* monoclinic Fe<sub>5</sub>Co<sub>2</sub>Ni<sub>3</sub> (#10), +2% uniaxial strain along [010], other dimensions held: MEAM (force field) energy relative to the unstrained cell 4.244 meV/atom, uniaxial stress, positive in tension 5.724 GPa
* hexagonal ZrMoP (#189), +1.6% biaxial strain in the (0001) plane, other dimensions held: optB88-vdW (remark: doubtful: it includes the strain energy of another functional's geometry) energy relative to the unstrained cell -17.76 meV/atom
* orthorhombic BaPb (#63), +0.8% biaxial strain in the (001) plane: MACE-MPA-0 (machine-learned potential) energy relative to the unstrained cell 0.840 meV/atom, mean in-plane stress, positive in tension 0.390 GPa
* rhombohedral Si<sub>2</sub>GeSn (#160), -1.2% biaxial strain in the (0001) plane: GFN1-xTB (tight binding) energy relative to the unstrained cell 3.366 meV/atom, mean in-plane stress, positive in tension -1.725 GPa
* 2H-Au, +1.8% shear strain between [1-100] and [0001]: MACE-MPA-0 (machine-learned potential) energy relative to the unstrained cell 0.368 meV/atom, shear stress 0.363 GPa
* AlN, sheet, +0.8% biaxial strain in its plane: rev-vdW-DF2 energy relative to the unstrained cell 3.394 meV/atom, mean in-plane stress, positive in tension 1.611 N/m
* HfTiB2 (Pmc21), -2% uniaxial strain along [100]: PET-MAD-S 1.6 (machine-learned potential) energy relative to the unstrained cell 6.309 meV/atom, uniaxial stress, positive in tension -8.619 GPa
* monoclinic HfZrO<sub>4</sub> (#11), +0.5% uniaxial strain along [100]: DFT (PBEsol) energy relative to the unstrained cell 0.190 meV/atom, uniaxial stress, positive in tension 1.513 GPa
* monoclinic TaNbP<sub>2</sub> (#5), +1% biaxial strain in the (010) plane: DFT (PBE) energy relative to the unstrained cell 3.637 meV/atom, mean in-plane stress, positive in tension 3.766 GPa
* monoclinic Bi<sub>3</sub>SbTe<sub>6</sub> (#6), +3% biaxial strain in the (001) plane: GFN1-xTB (tight binding) energy relative to the unstrained cell 9.772 meV/atom, mean in-plane stress, positive in tension 1.696 GPa
* tetragonal Hg<sub>2</sub>SeTe (#115), -4.5% uniaxial strain along [001]: DFT (PBE) energy relative to the unstrained cell 3.980 meV/atom, uniaxial stress, positive in tension -0.797 GPa
* monoclinic Ge<sub>5</sub>Si<sub>9</sub> (#5), +1.6% biaxial strain in the (001) plane: MACE-MPA-0 (machine-learned potential) energy relative to the unstrained cell 4.802 meV/atom, mean in-plane stress, positive in tension 2.224 GPa